* amorphous InGaZnO₄ with a low mass density of 5.53 g cm⁻³, In atom (bonded to 6 O; to 5 O without the defect; 3.99 Å from the defect) at an O vacancy (charge +2; the missing O was bonded to 2 In and 2 Zn; nearest metals In at 2.0 Å, Zn at 2.5 Å, In at 2.6 Å, Zn at 3.1 Å and Zn at 3.3 Å): HSE06 on r²SCAN geometries (remark: such values missed their lab check, which had only other elements; a learned potential made the glass; includes a lasting rearrangement of the glass) indium-115 quadrupolar coupling C_Q 209 MHz
* amorphous In-Ga-Zn oxide (In:Ga:Zn = 4:2:3), In atom (bonded to 5 O; to 6 O without the defect; 2.49 Å from the defect) at an O vacancy holding one H (charge -1; as H on metal; the missing O was bonded to 1 In, 1 Ga and 2 Zn; nearest metals Ga at 1.7 Å, Zn at 2.1 Å, In at 2.5 Å, Zn at 2.9 Å and Zn at 3.5 Å): DFT-r2SCAN (remark: such values missed their lab check, which had only other elements; a learned potential made the glass; it may ionize in a larger cell; metals trap two of the electrons, and in HSE06 such forms are almost never as stable as charge +1) indium-115 quadrupolar coupling C_Q 257 MHz, electric-field-gradient (EFG) asymmetry η 0.76
* amorphous In-Ga oxide (In:Ga = 3:1), In atom (bonded to 6 O at 2.03 to 2.33 Å), defect-free, quenched sample 1: DFT-r2SCAN (remark: such values missed their lab check, which had only other elements; a learned potential made the glass) indium-115 quadrupolar coupling C_Q 198 MHz, electric-field-gradient (EFG) asymmetry η 0.81